Compound  Case  Method  Remark  Result
polar orthorhombic (Pca21) ZrO2 with Gd on 18.8% of the cation sites and compensating vacancies on 4.69% of the O sites  stress-free, one quasi-random Zr26Gd6O61 cell, single domain, axis 1 the long one and 3 along the polarization as counted from fluorite  DFT-PBEsol  not checked against measurements; the polar phase is strongly distorted; a more distorted form of the stress-free polar phase is lower; linear only in small strains  C<sub>11</sub> 299 GPa; C<sub>22</sub> 357 GPa; C<sub>33</sub> 354 GPa; C<sub>23</sub> 128 GPa; C<sub>13</sub> 101 GPa; C<sub>12</sub> 124 GPa
Ga-substituted polar orthorhombic ZrO<sub>2</sub> with Ga on 6.25% of cation sites and 1.56% of the O sites vacant to compensate it  (001) film at -1% biaxial strain, one quasi-random Zr30Ga2O63 cell, single domain, axis 1 the long one and 3 along the polarization as counted from fluorite  DFT-PBEsol  not checked against measurements  C<sub>11</sub> 347 GPa; C<sub>22</sub> 378 GPa; C<sub>33</sub> 389 GPa; C<sub>23</sub> 138 GPa; C<sub>13</sub> 112 GPa; C<sub>12</sub> 157 GPa
Mg and Ta co-doped wurtzite AlN (25% and 12.5% of cation sites, respectively)  (0001) film at +1% biaxial strain, one quasi-random Al30Mg12Ta6N48 cell, single domain  r2SCAN+rVV10  not checked against measurements  C<sub>11</sub> 297 GPa; C<sub>12</sub> 121 GPa; C<sub>13</sub> 112 GPa; C<sub>33</sub> 203 GPa; C<sub>44</sub> 100 GPa
wz-AlN with a cation-site Sc concentration of 33.3%  (0001) film at -3% biaxial strain, one quasi-random Al32Sc16N48 cell, single domain  DFT (LDA)  not checked against measurements  C<sub>11</sub> 332 GPa; C<sub>12</sub> 174 GPa; C<sub>13</sub> 147 GPa; C<sub>33</sub> 277 GPa; C<sub>44</sub> 76 GPa
silicon-doped wurtzite GaN (12.5% of the cation sites) with 4.17% compensating cation vacancies  stress-free, one quasi-random Ga40Si6N48 cell, single domain  r2SCAN+rVV10  not checked against measurements  C<sub>11</sub> 352 GPa; C<sub>12</sub> 128 GPa; C<sub>13</sub> 93 GPa; C<sub>33</sub> 384 GPa; C<sub>44</sub> 95 GPa
Sc-doped wurtzite AlN with Sc on 25% of cation sites, filling adjacent (0001) planes one after another  stress-free, Al36Sc12N48 cell, single domain  DFT-PBEsol  -  C<sub>11</sub> 316 GPa; C<sub>12</sub> 121 GPa; C<sub>13</sub> 119 GPa; C<sub>33</sub> 284 GPa; C<sub>44</sub> 64 GPa
Ca and Si co-doped wurtzite GaN (16.7% and 16.7% of cation sites, respectively)  (0001) film at +2% biaxial strain, one quasi-random Ga32Ca8Si8N48 cell, single domain  DFT (LDA)  not checked against measurements  C<sub>11</sub> 251 GPa; C<sub>12</sub> 101 GPa; C<sub>13</sub> 98 GPa; C<sub>33</sub> 265 GPa; C<sub>44</sub> 81 GPa
wz-Ga<sub>0.75</sub>Sc<sub>0.25</sub>N with a cation-site Lu concentration of 12.5%  stress-free, one quasi-random Ga30Sc12Lu6N48 cell, single domain  r2SCAN+rVV10  not checked against measurements  C<sub>11</sub> 268 GPa; C<sub>12</sub> 145 GPa; C<sub>13</sub> 125 GPa; C<sub>33</sub> 198 GPa; C<sub>44</sub> 78 GPa
polar orthorhombic (Pca21) Hf0.5Zr0.5O2 with Ba on 3.12% of the cation sites and compensating vacancies on 1.56% of the O sites  (111) film at -3% biaxial strain, one quasi-random Zr16Hf15BaO63 cell, single domain, axis 1 the long one and 3 along the polarization as counted from fluorite  DFT-r2SCAN  not checked against measurements  C<sub>11</sub> 415 GPa; C<sub>22</sub> 378 GPa; C<sub>33</sub> 367 GPa; C<sub>23</sub> 124 GPa; C<sub>13</sub> 132 GPa; C<sub>12</sub> 167 GPa
Mg and Zr co-doped wurtzite AlN (8.33% and 8.33% of cation sites, respectively)  stress-free, one quasi-random Al40Mg4Zr4N48 cell, single domain  DFT-r2SCAN  not checked against measurements  C<sub>11</sub> 352 GPa; C<sub>12</sub> 139 GPa; C<sub>13</sub> 113 GPa; C<sub>33</sub> 304 GPa; C<sub>44</sub> 108 GPa
Mg and Mo co-doped wurtzite GaN (6.25% and 2.08% of cation sites, respectively)  stress-free, one quasi-random Ga44Mg3MoN48 cell, single domain  r2SCAN+rVV10  not checked against measurements  C<sub>11</sub> 342 GPa; C<sub>12</sub> 133 GPa; C<sub>13</sub> 98 GPa; C<sub>33</sub> 363 GPa; C<sub>44</sub> 91 GPa
wurtzite Al0.75Sc0.25N with Hf on 6.25% of the cation sites and compensating vacancies on 2.08% of the cation sites  (0001) film at -2% biaxial strain, one quasi-random Al32Sc12Hf3N48 cell, single domain  r2SCAN+rVV10  not checked against measurements  C<sub>11</sub> 322 GPa; C<sub>12</sub> 170 GPa; C<sub>13</sub> 132 GPa; C<sub>33</sub> 247 GPa; C<sub>44</sub> 93 GPa
polar orthorhombic (Pca21) ZrO<sub>2</sub> with Ca on 3.12% of the cation sites and Ta on 6.25% of the cation sites  stress-free, one quasi-random Zr29Ta2CaO64 cell, single domain, axis 1 the long one and 3 along the polarization as counted from fluorite  DFT-HSE06  not checked against measurements  C<sub>11</sub> 337 GPa; C<sub>22</sub> 393 GPa; C<sub>33</sub> 386 GPa; C<sub>23</sub> 127 GPa; C<sub>13</sub> 96 GPa; C<sub>12</sub> 129 GPa
wz-AlN with a cation-site Ga concentration of 50%  stress-free, one quasi-random Al24Ga24N48 cell, single domain  DFT-PBEsol  not checked against measurements  C<sub>11</sub> 360 GPa; C<sub>12</sub> 132 GPa; C<sub>13</sub> 98 GPa; C<sub>33</sub> 378 GPa; C<sub>44</sub> 99 GPa
polar orthorhombic (Pca21) ZrO2 with Y on 12.5% of the cation sites, Ge on 6.25% of the cation sites and compensating vacancies on 3.12% of the O sites  stress-free, one quasi-random Zr26Y4Ge2O62 cell, single domain, axis 1 the long one and 3 along the polarization as counted from fluorite  DFT-r2SCAN  not checked against measurements; the polar phase is strongly distorted  C<sub>11</sub> 296 GPa; C<sub>22</sub> 359 GPa; C<sub>33</sub> 351 GPa; C<sub>23</sub> 117 GPa; C<sub>13</sub> 95 GPa; C<sub>12</sub> 116 GPa
Ca and Ti co-doped wurtzite AlN (16.7% and 16.7% of cation sites, respectively)  (0001) film at +3% biaxial strain, one quasi-random Al32Ca8Ti8N48 cell, single domain  DFT-PBEsol  not checked against measurements  C<sub>11</sub> 245 GPa; C<sub>12</sub> 108 GPa; C<sub>13</sub> 106 GPa; C<sub>33</sub> 162 GPa; C<sub>44</sub> 94 GPa